Calculated properties

Formula & Symmetry & System & Theory & E_vac − E_CBM [eV] \\
\hline
Y₂ZnSe₄(111) & Fd-3m & top layer a half layer of Y, then Zn, from the bulk band edges & HSE06 & 3.9 \\